DFT results

HfZr2N2 (hafnium zirconium nitride) (P-3m1, #164) by r²SCAN → calculated E_gap 0.00 eV
perovskite KMgF3 (Pm-3m) by HSE06 → calculated E_gap 9.46 eV
MgPdZn2 (Fm-3m) by r²SCAN → calculated E_gap 0.00 eV
Ba8Ag7CuTe8F8 (I-4m2, #119) by HSE06 → calculated E_gap 2.52 eV
dithallium selenide (P-3m1, #164), non-spin-polarized by r²SCAN → calculated E_gap 0.00 eV
TlGeF5 (C2/c, #15) by HSE06 → calculated E_gap 5.63 eV
Ba2AgScO4 (barium silver scandium oxide) (P4/mmm, #123) by HSE06 → calculated E_gap 3.15 eV
Y9In3N2 (yttrium indium nitride) (P-3m1, #164) by r²SCAN → calculated E_gap 0.00 eV